Computed values

When ZrMoN2 in P-6m2, hexagonal is calculated with DFT (LDA), the volume is 10.5 Å³/atom.

When a sheet of Ti2Te2P (two layers, turned 180°, Te over Te) is calculated with r2SCAN+D3(BJ), the lattice constant a is 3.620 Å, the mean distance to the nearest neighbour is 2.592 Å, the height between the outermost atoms is 16.57 Å and the spacing of the two layers' centres is 10.28 Å.